Calculated properties

- wurtzite AlN, O(N)-Li(Al) associate, charge +1, spin 1, about Cs symmetry, nucleus: Al with 4 N at 1.87 to 1.89 Å, 1.89 Å from the atom with the most spin, mean of 2 alike, the lower in isotropic coupling's size of 2 such: DD-PBE0 on HSE06 geometries quadrupole coupling eQVzz/h of ²⁷Al 3.80 MHz, net spin on the atom (in its Voronoi cell) -0.001 electrons
- ordered Hf0.5Zr0.5O2 (space group No. 7), N(O)-Al(Zr) associate, polar orthorhombic phase, Hf and Zr in alternate (001) planes, charge +1, spin 1/2, on the O site with 1 Hf and 2 Zr at a mean 2.11 Å, about C1 symmetry, nucleus: Al with 4 O at 1.81 to 2.01 Å and 1 N at 1.93 Å, part of the defect, 1.93 Å from the atom with the most spin: PBEsol on HSE06 geometries quadrupole coupling eQVzz/h of ²⁷Al -9.67 MHz, net spin on the atom (in its Voronoi cell) -0.003 electrons
- corundum (Al2O3), Y(Al)-Ga(Al) associate, charge +1, spin 1/2, about C1 symmetry, nucleus: Al with 6 O at 1.83 to 1.95 Å, 1.93 Å from the atom with the most spin: PBEsol on HSE06 geometries quadrupole coupling eQVzz/h of ²⁷Al 2.50 MHz, net spin on the atom (in its Voronoi cell) -0.002 electrons
- α-Ge, S(Ge)-Al(Ge) associate, at the measured lattice, charge 0, spin 1/2, about C3v symmetry, nucleus: Al with 1 S at 2.41 Å and 3 Ge at 2.46 Å, part of the defect, 3.95 Å from the atom with the most spin: HSE06 (remark: the cell is far too small for this state; sensitive to the k-mesh) quadrupole coupling eQVzz/h of ²⁷Al 12.5 MHz, field-gradient asymmetry η 0.00, net spin on the atom (in its Voronoi cell) 0.015 electrons, net p spin on the atom (in its PAW sphere) 0.003 electrons
- A-La2O3, N(O)-Al(La) associate, charge 0, spin 1/2, on the O site with 6 La at a mean 2.73 Å, about Cs symmetry, nucleus: Al with 4 O at 1.79 to 1.81 Å, part of the defect, 3.57 Å from the atom with the most spin: r²SCAN on HSE06 geometries (remark: this charge is never the stable one) quadrupole coupling eQVzz/h of ²⁷Al 8.23 MHz, net spin on the atom (in its Voronoi cell) -0.001 electrons
- Si-I, Au(Si)-Al(Si) associate, charge 0, spin 1, about C3v symmetry, nucleus: Al with 3 Si at 2.43 Å and 1 Au at 2.56 Å, part of the defect, 2.56 Å from the atom with the most spin: DD-PBE0 on HSE06 geometries (remark: the ground state is unsure) quadrupole coupling eQVzz/h of ²⁷Al 16.7 MHz, net spin on the atom (in its Voronoi cell) 0.030 electrons
- HfSiO4 (space group I41/amd), Al on Si's site next to a vacancy of O, charge 0, spin 1/2, about Cs symmetry, nucleus: Al with 3 O at 1.72 Å, part of the defect and with the most spin: r²SCAN on HSE06 geometries quadrupole coupling eQVzz/h of ²⁷Al 12.4 MHz, net spin on the atom (in its Voronoi cell) 0.409 electrons